Within PBE+D3(BJ), the (010) surface plane of orthorhombic distrontium silicide (5.2-Å-thick slab) is found to have a surface energy of 0.75 J m⁻².